Compound	Space group	System	Functional	Remark	Result
ScGaAl₂N₄	Cmmm, orthorhombic	uniaxially strained by -1.2% along [100]	PBE0	-	calculated E_g 4.23 eV
BaSbAsBi	Cm, monoclinic	-	DFT (PBEsol)	-	max. Γ phonon freq. (computed cell) 187.1 1/cm; BaAs₂Bi–BaSb₂Bi mixing energy (C2/m endmembers as reference) 7.527 meV atom⁻¹
LiAuMoO₄	I4̄, tetragonal	-	DFT (LDA)	doubtful: it relaxed to a cell whose proportions differ from the given one's by over 8%	harmonic mean of the directional hole effective masses 3.602 m_0
ZrTiO₄	C2, monoclinic	ε_biax = +3% in the (001) plane, all other strains zero	DFT (r2SCAN)	-	average nearest-neighbor distance ⟨d_NN⟩ 1.934 angstrom; minimum first-shell coordination distance d_min of O 1.846 angstrom; first-shell O bond distance (max.) 2.267 angstrom
Ba₂SrSO₆	Fm3̄m, cubic	-	DFT (r2SCAN)	-	length of lattice vector a 8.183 angstrom; D_calc 5.943 g/cm^3; average nearest-neighbor distance ⟨d_NN⟩ 2.009 angstrom; minimum first-shell coordination distance d_min of Sr 2.396 angstrom; first-shell Sr bond distance (max.) 2.396 angstrom
SrMg₂Bi₂	I4/mmm, tetragonal	-	PBEsol+D3	-	V/N 29.9 Å^3/atom
CuSn₄	Ccce, orthorhombic	uniaxially strained by +2% along [010]	DFT (r2SCAN)	doubtful	strain-induced change in total energy 1.442 meV atom⁻¹
CsNa₂BiF₆	R3, rhombohedral	-	DFT (PBEsol)	-	bulk modulus K 28 GPa
ZrRuTe	F4̄3m, cubic	-	N12	-	formation enthalpy -0.71 eV/atom
Cd5S4Se	Cm	+4.5% uniaxial strain along [010]	DFT (PBEsol)	-	strain-induced change in total energy 7.471 meV atom⁻¹; σ (uniaxial, tension positive) 2.110 GPa
Zr₄Au	I4/mmm, tetragonal	-	BLYP	-	V/N 22.8 Å^3/atom
In8P4As3Sb	P3m1	-	r2SCAN-L	-	V/N 28.1 Å^3/atom